Within HSE06 on r2SCAN+rVV10 geometries, a polar o-phase (Pca21) HfO$_2$ (111) film with 3 layers of metal ions and vacuum on both sides (polar axis [001], coverage of 4 H$_2$O per 45 Å² on each face, with 1 H⁺ per 45 Å² shifted from the positive face to the negative face) (remark: not checked against measurements; the lowest empty level may be a vacuum state; some molecules are loosely bound and turn easily; sensitive to the arrangement of H; the k-mesh can miss a band edge) is found to have an electron affinity (EA) on the face with positive polarisation charge of 1.52 eV, an electron affinity (negative polarization face) of 0.59 eV and a computed band gap (counting any surface states) of 5.4 eV.
Within r2SCAN+rVV10, a freestanding ($\bar{1}$11)-oriented monoclinic Hf$_{0.5}$Zr$_{0.5}$O$_2$ (P21/c) thin film with a thickness of 5 cation layers (alternating Hf and Zr planes, -3% biaxial strain, clean surfaces) (remark: not checked against measurements; the k-mesh can miss a band edge) is found to have an electron affinity (EA) from the bulk conduction band minimum, higher-vacuum-level face of 3.11 eV and an electron affinity measured from the bulk E$_C$ to the lower of the two surface vacuum levels of 3.03 eV.
Within HSE06 on r2SCAN+rVV10 geometries, a polar o-phase (Pca21) ZrO$_2$ (111) film with 3 layers of metal ions and vacuum on both sides (bulk P along [001], 4 surface oxygen per face per 46 Å² cell replaced, each by 2 fluorine atoms) (remark: not checked against measurements; it may have no barrier to the lower form; only metastable; the k-mesh can miss a band edge) is found to have an electron affinity of the P+ face measured from the bulk E$_C$ of 4.64 eV and an E$_{vac}$ − E$_{CBM}$(bulk) at the negative polar face of 5.22 eV.